Computed values

Sr2CoIrIn4 in #38 by hybrid DFT (HSE06) (remark: without LO-TO splitting) → maximum zone-center phonon frequency (no LO-TO splitting) 173 1/cm
SrAl2C2 in #164, (0001) biaxial strain, ε = -0.5% by DFT-PBEsol (remark: without LO-TO splitting) → maximum zone-center phonon frequency (no LO-TO splitting) 571 1/cm